Calculated properties

With r2SCAN+D3(BJ)-ATM, we obtain for Al3Ga2InAs6 (space group P3m1, #156) ((0001) biaxial strain, ε_∥ = +4.5%, ε_⊥ = 0) a computed energy gap of 0.62 eV.
Calculations on Ba6SrCa2Zn3 (space group Cmm2) (+1.5% biaxial strain in the (001) plane) with mBEEF yield a computed energy gap of 0.00 eV.
Calculations on Pt3ZrS4Se4 (space group P3m1, #156) with rVV10 yield a computed energy gap of 0.38 eV.
Calculations on HfCa2Se4 (space group I4/mmm, #139) with HSE06 hybrid DFT yield a computed energy gap of 0.53 eV.
Calculations on Ti4Si3C (space group Pm-3m) with HSE06 hybrid DFT yield a computed energy gap of 0.00 eV.
With r2SCAN meta-GGA, we obtain for AuAgAl2 (space group P4/mmm) a computed energy gap of 0.00 eV.
With HSE06 hybrid DFT, we obtain for PdBaAs2 (space group Cmcm, #63) a computed energy gap of 0.00 eV.
Calculations on HgCd2S2Te (space group Imm2, #44) ((010)-plane biaxial strain: +1.5%) with revTPSS yield a computed energy gap of 0.25 eV.
With DD-PBE0, we obtain for AlInCu2O4 (space group P2/m, #10) a computed energy gap of 2.78 eV.
With HSE06 hybrid DFT, we obtain for Cd3SSe2 (space group Cm, #8) a computed energy gap of 1.63 eV.
With TASK, we obtain for AgCu3Cl4 (space group I-42m, #121) ((001)-plane biaxial strain: +1.6%) a computed energy gap of 1.49 eV.
With SCAN+rVV10, we obtain for ordered Al1.25Ga0.75O3 (space group P1, #1) a computed energy gap of 4.71 eV.